Simulation summary

rock salt AlN with C on 2.08% of the anion sites and O on 2.08% of the anion sites, Al48CN46O periodic cell, no epitaxial constraint, relaxed lattice by r2SCAN+rVV10 (remark: this method missed its lab check) -> ΔE vs. wurtzite (B4) 296.6 meV per formula unit
monoclinic ZrO2 (P21/c), Al on Zr's site next to Ta on Zr's site, charge -1, spin 1/2, about C1 symmetry, nucleus: O with 1 Al at 2.08 Å, 2 Zr at 2.15 to 2.46 Å and 1 Ta at 2.23 Å, 2.23 Å from the atom with the most spin by DD-PBE0 on HSE06 geometries -> isotropic hyperfine parameter a for ¹⁷O 0.06 MHz, ¹⁷O anisotropic hfi parameter (A∥ − a)/2 -3.69 MHz, ¹⁷O NQCC 1.77 MHz, local spin population from Voronoi analysis 0.032 electrons